In experiments on unstrained SnO2 (P42/mnm), the thermal conductivity is 30.3 W/(m K) (ceramic, 311 K, 98% SnO2, bulk density 6.62 g/cm3). In experiments on unstrained SnO2 (rutile, P42/mnm), the thermal conductivity is 55 W/(m K) (in the basal plane). In experiments on unstrained SnO2 (tetragonal, P42/mnm), the thermal conductivity is 51.4 W/(m K) (single crystal, along c, 298 K, laser flash). We ran PBEsol on rutile SnO2 [P42/mnm] (+1.5% biaxial strain in the (100) plane) and found that its min. optical phonon freq. at Γ (imag. as negative) is 110.1 1/cm, its Tr(κ_L)/3 at room temperature is 34.75 W m⁻¹ K⁻¹, its κ_ph(300 K) perpendicular to the c axis is 30.12 W m⁻¹ K⁻¹, its lattice thermal conductivity κ_L along c at room temperature is 43.99 W m⁻¹ K⁻¹ and its isotopically pure lattice thermal conductivity κ_pure at room temperature, averaged over x, y and z is 36.39 W m⁻¹ K⁻¹.
We ran PBEsol on Cd7Se5Te2 [R-3m, #166] and found that its min. optical phonon freq. at Γ (imag. as negative) is 27.87 1/cm.
When In5Al2P4As3 [R3m, #160] (+2.4% (0001) biaxial strain, out-of-plane dimension fixed) is calculated with HSE06, the min. optical phonon freq. at Γ (imag. as negative) is 31.89 1/cm.
When Ca3S2Te [P-3m1, #164] ((0001) plane strained biaxially by -1.5%) is calculated with PBEsol, the min. optical phonon freq. at Γ (imag. as negative) is 97.33 1/cm, the Tr(κ_L)/3 at room temperature is 6.650 W m⁻¹ K⁻¹, the κ_ph(300 K) perpendicular to the c axis is 7.040 W m⁻¹ K⁻¹, the lattice thermal conductivity κ_L along c at room temperature is 5.871 W m⁻¹ K⁻¹ and the isotopically pure lattice thermal conductivity κ_pure at room temperature, averaged over x, y and z is 6.860 W m⁻¹ K⁻¹.
When ordered W0.5Mo0.5S2 [P-6m2, #187] (uniaxial [11-20] strain of -2%) is calculated with r2SCAN+D3(BJ), the min. optical phonon freq. at Γ (imag. as negative) is 29.16 1/cm.
We ran r2SCAN+D3(BJ) on Sb4Se3 [Pnma, #62] and found that its min. optical phonon freq. at Γ (imag. as negative) is 14.35 1/cm.
We ran MACE-MPA-0 (machine-learned potential) on TiMo5Ir2 [P-4m2] and found that its min. optical phonon freq. at Γ (imag. as negative) is 32.13 1/cm.
When AuCu2Zn [Pmmm, #47] is calculated with PBEsol, the min. optical phonon freq. at Γ (imag. as negative) is 92.95 1/cm, the EPC constant λ is 0.261 and the electron mean free path (EMFP) at room temperature is 18.86 nm.
We ran MACE-MPA-0 (machine-learned potential) on Li3Cu [Fm-3m, #225] and found that its min. optical phonon freq. at Γ (imag. as negative) is 157.0 1/cm.
We ran LDA on 1T-TiTe2 (uniaxial [1-100] strain of +1%) and found that its min. optical phonon freq. at Γ (imag. as negative) is 103.3 1/cm.
We ran PBEsol on RbMgAs3O6 [R3, #146] and found that its min. optical phonon freq. at Γ (imag. as negative) is 58.01 1/cm, its average high-frequency dielectric constant is 3.196, its direction-averaged n(0) is 1.788 and its extraordinary minus ordinary refractive index is 0.124.
When Al4As3Bi [P-43m, #215] (keeping the Ga4As3Bi lattice) is calculated with PBEsol, the min. optical phonon freq. at Γ (imag. as negative) is 63.06 1/cm.
When AsSeCl [R3m, #160] is calculated with r2SCAN+D3(BJ), the min. optical phonon freq. at Γ (imag. as negative) is 96.67 1/cm.
We ran LDA on SnBr2 [C2/m, #12] (at a pressure of 8 GPa) and found that its min. optical phonon freq. at Γ (imag. as negative) is 42.69 1/cm.
When L21 ZrPd2Sn is calculated with PET-MAD-S 1.6 (machine-learned potential), the min. optical phonon freq. at Γ (imag. as negative) is 43.60 1/cm.
When ZnSn4SeTe4 [I4mm, #107] is calculated with PBEsol, the min. optical phonon freq. at Γ (imag. as negative) is -79.91 1/cm.